Simulation summary

Calculations on a substitutional Cd impurity at the In site in PdNi$_4$In (F$\bar{4}$3m) (1 in 4) with GGA-PBEsol yield a DOS within ~0.4 eV of E$_F$ of 1.215 states/eV per atom.
Calculations on a neutral In-site vacancy in AgAu$_2$InSb$_2$ (P$\bar{4}$m2) (24-atom cell) with r2SCAN+SOC yield a DOS within ~0.4 eV of E$_F$ of 0.352 states/eV per atom.